Simulation summary

clean AlN(0001)-(2×2) surface with Al adatoms, reaction Si2H6(g) → SiH3* + SiH3* (dissociative adsorption; SiH3 goes to the Al adatom and SiH3 to the Al rest atom) at an adatom and the nearest rest atom (bare Al and bare Al), slab area 1.00 nm² per cell
functional: HSE06-D3(BJ)//r2SCAN+rVV10
remark: r2SCAN+rVV10 missed its lab check on barriers; one fragment hasn't reached its own site; other bonds change too; the product isn't quite the equation's; the saddle may be that of another motion
reverse activation energy: 1.10 eV

regular O atom near the interface of Al2O3 on As-terminated In0.5Ga0.5As(001), 1.5 Å into the amorphous Al2O3 from interface 1, the upper As-terminated (001) face of In0.5Ga0.5As against Al2O3, total charge +1, reaction: H in a bond of the channel → H on the interface's O
functional: HISS
remark: one path at one site in one model; an end point may not be fully relaxed; more than one step, with one saddle converged; not checked against measurements
reverse activation energy: 0.99 eV